Simulation summary

[r2SCAN+rVV10] NpY3Rb3Te8 [R-3m]: volume per atom = 38.8 Å3/atom